DFT results

According to PBEsol, AlO (Immm) has a static εr of 9.6.
According to PBEsol, MgSnAsP (I212121) (remark: doubtful) has a static εr of 13.2.
At the r2SCAN level, hexagonal FHLa₂Se₂ (P6̄m2) shows a static εr of 16.3.
According to r2SCAN, MgCdSSe (Pmc21) has a static εr of 7.9.